Simulation summary

We ran r²SCAN on Gd4B4O11F2 (C2/c) and found that its n(O 2p) per atom summed over filled states is 4.9, its centre of gravity of the occupied O 2p states with respect to the top of the valence band is -2.62 eV, its n(F 2p) per atom summed over filled states is 5.6 and its centre of gravity of the occupied F 2p states with respect to the top of the valence band is -3.65 eV. When Li2EuSiSe4 (I-42m) is calculated with r²SCAN, the n(Eu 5d) per atom summed over filled states is 1.3, the n(Eu 4f) per atom summed over filled states is 7.0, the centre of gravity of the occupied Eu 4f states with respect to the top of the valence band is -0.04 eV, the n(Si 3p) per atom summed over filled states is 2.3, the n(Se 4p) per atom summed over filled states is 4.8 and the centre of gravity of the occupied Se 4p states with respect to the top of the valence band is -3.73 eV. We ran r²SCAN on K3Cu3P2 (R-3m) and found that its n(K 3p) per atom summed over filled states is 6.0, its centre of gravity of the occupied K 3p states with respect to the top of the valence band is -14.57 eV, its n(Cu 3d) per atom summed over filled states is 9.8, its centre of gravity of the occupied Cu 3d states with respect to the top of the valence band is -2.13 eV, its n(P 3p) per atom summed over filled states is 4.5 and its centre of gravity of the occupied P 3p states with respect to the top of the valence band is -2.09 eV. When 3R-MoTe2 (R3m) is calculated with r2SCAN+rVV10, the n(Mo 4d) per atom summed over filled states is 5.4, the centre of gravity of the occupied Mo 4d states with respect to the top of the valence band is -2.32 eV, the n(Te 5s) per atom summed over filled states is 1.8, the centre of gravity of the occupied Te 5s states with respect to the top of the valence band is -11.35 eV, the n(Te 5p) per atom summed over filled states is 4.1 and the centre of gravity of the occupied Te 5p states with respect to the top of the valence band is -3.09 eV. When Pd17Se15 (Pm-3m) is calculated with r²SCAN, the n(Pd 4d) per atom summed over filled states is 9.1, the occupied Pd 4d band center relative to the Fermi level is -2.91 eV, the n(Se 4p) per atom summed over filled states is 4.3 and the occupied Se 4p band center relative to the Fermi level is -4.16 eV. We ran r²SCAN on Ca2Pd2In (Cmmm) and found that its n(Pd 4d) per atom summed over filled states is 9.6, its occupied Pd 4d band center relative to the Fermi level is -2.88 eV, its n(In 5s) per atom summed over filled states is 1.6, its occupied In 5s band center relative to the Fermi level is -5.31 eV, its n(In 5p) per atom summed over filled states is 2.5 and its occupied In 5p band center relative to the Fermi level is -1.80 eV. When CsAuTl (P2_1/c) is calculated with r²SCAN, the n(Cs 5p) per atom summed over filled states is 5.9, the occupied Cs 5p band center relative to the Fermi level is -10.12 eV, the n(Au 5d) per atom summed over filled states is 9.7, the occupied Au 5d band center relative to the Fermi level is -4.18 eV, the n(Tl 6s) per atom summed over filled states is 1.7 and the occupied Tl 6s band center relative to the Fermi level is -6.39 eV. We ran r2SCAN+rVV10 on BaAu2BiAs (P21/m) and found that its n(Bi 6p) per atom summed over filled states is 3.6, its occupied Bi 6p band center relative to the Fermi level is -3.09 eV, its n(As 4s) per atom summed over filled states is 1.8, its occupied As 4s band center relative to the Fermi level is -11.16 eV, its n(As 4p) per atom summed over filled states is 4.1 and its occupied As 4p band center relative to the Fermi level is -3.38 eV. We ran r²SCAN on Hf2ZrInC (P4/mmm) and found that its n(Hf 5d) per atom summed over filled states is 3.0, its occupied Hf 5d band center relative to the Fermi level is -2.73 eV, its n(Zr 4d) per atom summed over filled states is 3.0, its occupied Zr 4d band center relative to the Fermi level is -2.57 eV, its n(In 5s) per atom summed over filled states is 1.1 and its occupied In 5s band center relative to the Fermi level is -6.80 eV. We ran r²SCAN on Mg3Pt2AuGa3 (P-62m) and found that its n(Pt 5d) per atom summed over filled states is 9.3, its occupied Pt 5d band center relative to the Fermi level is -3.56 eV, its n(Au 5d) per atom summed over filled states is 9.6, its occupied Au 5d band center relative to the Fermi level is -5.64 eV, its n(Ga 4s) per atom summed over filled states is 1.5 and its occupied Ga 4s band center relative to the Fermi level is -6.56 eV. When BaInN (C2/m) is calculated with r2SCAN+rVV10, the n(N 2p) per atom summed over filled states is 3.6 and the occupied N 2p band center relative to the Fermi level is -6.03 eV. We ran r2SCAN+rVV10 on Y6OsI10 (P-1) and found that its n(Y 4d) per atom summed over filled states is 2.0, its centre of gravity of the occupied Y 4d states with respect to the top of the valence band is -2.94 eV, its n(Os 5d) per atom summed over filled states is 7.0, its centre of gravity of the occupied Os 5d states with respect to the top of the valence band is -2.10 eV, its n(I 5p) per atom summed over filled states is 5.3 and its centre of gravity of the occupied I 5p states with respect to the top of the valence band is -4.06 eV. We ran r²SCAN on LiHgPO4 (P-42_1m) and found that its n(Hg 5d) per atom summed over filled states is 9.8, its centre of gravity of the occupied Hg 5d states with respect to the top of the valence band is -4.87 eV, its n(P 3p) per atom summed over filled states is 1.1, its centre of gravity of the occupied P 3p states with respect to the top of the valence band is -5.13 eV, its n(O 2p) per atom summed over filled states is 5.1 and its centre of gravity of the occupied O 2p states with respect to the top of the valence band is -2.96 eV. When Rb2KNbOF5 (I4mm) is calculated with r²SCAN, the n(O 2p) per atom summed over filled states is 4.8, the centre of gravity of the occupied O 2p states with respect to the top of the valence band is -4.73 eV, the n(F 2p) per atom summed over filled states is 5.7 and the centre of gravity of the occupied F 2p states with respect to the top of the valence band is -6.52 eV. We ran r²SCAN on Yb2SnGe2 (P4/mbm) and found that its n(Yb 5d) per atom summed over filled states is 1.8, its occupied Yb 5d band center relative to the Fermi level is -3.78 eV, its n(Yb 4f) per atom summed over filled states is 13.7, its occupied Yb 4f band center relative to the Fermi level is -0.33 eV, its n(Sn 5s) per atom summed over filled states is 1.3 and its occupied Sn 5s band center relative to the Fermi level is -6.99 eV. We ran r²SCAN on TaFeCoGa (F-43m) and found that its n(Ga 4s) per atom summed over filled states is 1.1, its occupied Ga 4s band center relative to the Fermi level is -8.05 eV, its n(Ga 4p) per atom summed over filled states is 2.7 and its occupied Ga 4p band center relative to the Fermi level is -3.97 eV. When Tl3Y2AcSe6 (C2/m) is calculated with r2SCAN+rVV10, the n(Tl 6s) per atom summed over filled states is 1.9, the centre of gravity of the occupied Tl 6s states with respect to the top of the valence band is -4.78 eV, the n(Tl 6p) per atom summed over filled states is 0.9, the n(Y 4d) per atom summed over filled states is 1.7, the n(Ac 6d) per atom summed over filled states is 1.8 and the n(Ac 5f) per atom summed over filled states is 0.4. When KC3O4N3 (C2/m) is calculated with r²SCAN, the n(N 2p) per atom summed over filled states is 2.4 and the centre of gravity of the occupied N 2p states with respect to the top of the valence band is -6.64 eV. When EuRhSi3 (I4mm) is calculated with r²SCAN, the n(Si 3p) per atom summed over filled states is 2.6 and the occupied Si 3p band center relative to the Fermi level is -3.76 eV. We ran r²SCAN on Mg2Ir3PtSn4 (P-4m2) and found that its n(Sn 5p) per atom summed over filled states is 2.8 and its occupied Sn 5p band center relative to the Fermi level is -4.17 eV. When YbNi2H6 (P6/mmm) is calculated with r²SCAN, the n(Yb 5d) per atom summed over filled states is 1.9, the occupied Yb 5d band center relative to the Fermi level is -4.44 eV, the n(Yb 4f) per atom summed over filled states is 13.6, the occupied Yb 4f band center relative to the Fermi level is -0.70 eV, the n(Ni 3d) per atom summed over filled states is 8.8 and the occupied Ni 3d band center relative to the Fermi level is -2.18 eV. We ran r²SCAN on herderite (CaBe(PO4)F) and found that its n(P 3p) per atom summed over filled states is 1.1, its centre of gravity of the occupied P 3p states with respect to the top of the valence band is -4.93 eV, its n(O 2p) per atom summed over filled states is 5.1, its centre of gravity of the occupied O 2p states with respect to the top of the valence band is -2.53 eV, its n(F 2p) per atom summed over filled states is 5.7 and its centre of gravity of the occupied F 2p states with respect to the top of the valence band is -3.27 eV. When Y5Ni2Sb (I4/mcm) is calculated with r²SCAN, the n(Sb 5p) per atom summed over filled states is 3.9 and the occupied Sb 5p band center relative to the Fermi level is -3.17 eV. When YZrSi (P4/nmm) is calculated with r²SCAN, the n(Y 4d) per atom summed over filled states is 2.0, the occupied Y 4d band center relative to the Fermi level is -1.79 eV, the n(Zr 4d) per atom summed over filled states is 3.1, the occupied Zr 4d band center relative to the Fermi level is -1.47 eV, the n(Si 3p) per atom summed over filled states is 3.2 and the occupied Si 3p band center relative to the Fermi level is -2.23 eV.